Compound & Symmetry & Case & Method & Remark & Ballistic conductance per width [G₀/nm] & Ballistic conductance per cross-sectional area [×10¹⁵ S/m²] & Ratio to the bulk's ballistic conductance per area & Ratio to the bulk's conductivity (at the same constant relaxation time) & Ratio to the clean film's ballistic conductance (along the same crystal direction) \\
\hline
iridium & Fm3̄m & unsupported (100) film with a thickness of 0.77 nm, made, 4 atomic planes, ordered array of 6.7 O adatoms per nm² on the upper surface, at 300 K, current flow in the [001] direction & PBEsol + non-self-consistent spin-orbit coupling on rescaled r2SCAN geometries & not checked against measurements & 12.2 & 1.23 & 0.631 & 0.310 & 0.668 \\